Simulation summary

Q: What does r2SCAN give for IrIn3 in Cmcm, no. 63?
A: The density is 10.65 g/cm³, the energy above competing phases is 26 meV/atom, the cohesive energy is 3.82 eV/atom and the states at Fermi level is 0.35 per eV per atom.

Q: What does r2SCAN+U+rVV10 give for CuGeO3 in Pmmn?
A: The density is 4.85 g/cm³ and the energy above competing phases is 71 meV/atom.
Measurements on CuGeO3 (Pmma) find a density of 5.1 g/cm³ (300 K).

Task: estimate the r2SCAN result for Rh3Pd5Zn6Te in Pmm2, no. 25.
Answer: density 10.14 g/cm³, cohesive energy 3.67 eV/atom and states at Fermi level 0.262 per eV per atom

Task: estimate the r2SCAN+U result for Tl2Cr3O12 in Pbcn.
Answer: density 5.06 g/cm³ and energy above competing phases 12 meV/atom

Task: estimate the rev-vdW-DF2 result for PtGe2Te2I2Br2 in P-3m1, no. 164.
Answer: density 6.11 g/cm³ and energy above competing phases 26 meV/atom

Task: estimate the r2SCAN result for Ho2MgHfO6 in P21/c.
Answer: density 8.74 g/cm³

Task: estimate the r2SCAN result for Ni3Al2Si3 in R3m.
Answer: density 5.05 g/cm³, energy above competing phases 21 meV/atom, cohesive energy 4.90 eV/atom and states at Fermi level 0.18 per eV per atom

Task: estimate the r2SCAN+rVV10 result for H2SiCO in P4/m, no. 83.
Answer: density 1.93 g/cm³, energy above competing phases 39 meV/atom and cohesive energy 5.08 eV/atom

Q: What does r2SCAN+rVV10 give for TiSn2O4 in P42/mbc, no. 135?
A: The density is 5.46 g/cm³, the energy above competing phases is 23 meV/atom and the cohesive energy is 5.55 eV/atom.

Q: What does r2SCAN give for sodium bismuth sulfide in Fd-3m, no. 227?
A: The density is 5.15 g/cm³ and the energy above competing phases is -97 meV/atom.

Q: What does r2SCAN give for Ni3SiH in P4/mbm, no. 127?
A: The density is 7.65 g/cm³, the energy above competing phases is 40 meV/atom, the cohesive energy is 4.50 eV/atom and the states at Fermi level is 0.50 per eV per atom.

Q: What does r2SCAN+rVV10 give for YSiTe3 in R-3, no. 148?
A: The density is 5.01 g/cm³, the energy above competing phases is 6 meV/atom and the cohesive energy is 4.24 eV/atom.

Task: estimate the r2SCAN result for La3Sb2Se3 in P4/nmm, no. 129 (spin polarization neglected).
Answer: density 6.48 g/cm³, cohesive energy 4.94 eV/atom and states at Fermi level 0.272 per eV per atom

Task: estimate the r2SCAN result for SrFe2Ge2 in C2/m.
Answer: density 6.13 g/cm³, energy above competing phases 91 meV/atom, cohesive energy 4.04 eV/atom and states at Fermi level 0.38 per eV per atom

Task: estimate the r2SCAN result for NiCuAl3 in I4mm, no. 107.
Answer: density 5.13 g/cm³, energy above competing phases 156 meV/atom, cohesive energy 4.17 eV/atom and states at Fermi level 0.39 per eV per atom

Q: What does OFR2 give for Ir2TiAl in I4/mmm, no. 139?
A: The density is 13.52 g/cm³ and the states at Fermi level is 0.23 per eV per atom.

Task: estimate the r2SCAN+rVV10 result for RbBa2Ni5Ge5 in P4/nmm, no. 129.
Answer: density 5.76 g/cm³, energy above competing phases 49 meV/atom, cohesive energy 4.27 eV/atom and states at Fermi level 0.56 per eV per atom

Q: What does r2SCAN give for Ir11Pt2HgSn12Bi2 in R-3m, no. 166?
A: The density is 13.07 g/cm³, the cohesive energy is 5.04 eV/atom and the states at Fermi level is 0.398 per eV per atom.

Task: estimate the r2SCAN+rVV10 result for 2H-tungsten telluride in P63/mmc, no. 194.
Answer: density 9.42 g/cm³ and cohesive energy 4.52 eV/atom
In experiments on WTe2 (orthorhombic, Pmn21), the density is 9.43 g/cm³ (298 K).

Q: What does r2SCAN+rVV10 give for Bi2ScO4I in P4/mmm, no. 123?
A: The density is 7.88 g/cm³, the energy above competing phases is 46 meV/atom and the cohesive energy is 4.81 eV/atom.

Q: What does LDA give for TiSi2-type titanium digermanide?
A: The density is 7.09 g/cm³, the energy above competing phases is -54 meV/atom and the states at Fermi level is 0.35 per eV per atom.
In experiments on TiGe2 (Fddd), the density is 6.69 g/cm³ (TiSi2 type, X-ray).

Task: estimate the r2SCAN+D4 result for Cu3OCl in Cmme, no. 67.
Answer: density 4.95 g/cm³ and energy above competing phases 65 meV/atom

Q: What does r2SCAN+rVV10 give for InSbS4 in P2/m, no. 10?
A: The density is 4.39 g/cm³, the energy above competing phases is 68 meV/atom and the cohesive energy is 3.33 eV/atom.

Q: What does r2SCAN give for FeIr2Zn in P-6m2, no. 187?
A: The density is 15.42 g/cm³, the cohesive energy is 5.26 eV/atom and the states at Fermi level is 0.453 per eV per atom.